Simulation summary

PbSn3Ag2 (Pn-3m); r2SCAN meta-GGA; volume 26.2 Å³/atom
Mn2AgSbTe4 (I-42m); DFT-LDA (remark: not the ground state; doubtful: it includes the strain energy of another functional's geometry); energy of formation 0.33 eV/atom
Cu2Au3 (R-3m); AM05; density of states within about 0.2 eV of the Fermi level 0.295 states/eV per atom
ordered Zr0.5Ti0.5Se2 (P2/m), -3% uniaxial strain along [010]; PBEsol+DMFT; largest lasting moment of a d shell in the paramagnet 0.058 μB; largest instantaneous moment of a d shell 1.464 μB; mass enhancement of the quasiparticles 1.069
Al6BAs7 (R3m); DFT (PBEsol); mean electron mass 0.10 m_e
Mo5TiGe2 (P-4m2); r2SCAN-L; density of states within about 0.2 eV of the Fermi level 0.478 states/eV per atom
VSn2Ga3Ca3O14 (P321); HSE06 hybrid DFT; theoretical smallest direct gap 3.210 eV; median energy of the optical transitions 8.944 eV
Li3Mn2Au4 (C2/m); DFT (PBEsol); density of states within about 0.2 eV of the Fermi level 0.431 states/eV per atom; spin polarisation near the Fermi level -34.18 %; largest spin moment on one atom 3.855 μB
CuCo5Pt2 (Cmmm); DFT-LDA; density of states within about 0.2 eV of the Fermi level 1.179 states/eV per atom; spin polarisation near the Fermi level -64.62 %; largest spin moment on one atom 1.612 μB; magnetocrystalline anisotropy (positive for an easy axis) 0.734 meV/atom; magnetocrystalline anisotropy per volume (positive for an easy axis) 10.26 MJ/m³; orbital moment of the most magnetic element 0.074 μB
ReVMo2S8 (Imm2), -2.4% biaxial strain in the (010) plane; rev-vdW-DF2; hole mass (harmonic mean over directions) 1.098 m_e; energy relative to the unstrained cell 18.30 meV/atom; mean in-plane stress, positive in tension -7.082 GPa
La2FeHgO6 (R-3); DFT (PBEsol); density of states within about 0.2 eV of the Fermi level 0.575 states/eV per atom; spin polarisation near the Fermi level -97.80 %; largest spin moment on one atom 1.740 μB
Au2Cr (I4/mmm); LDA (VWN); density of states within about 0.4 eV of the Fermi level 0.727 states/eV per atom; largest spin moment on one atom 3.270 μB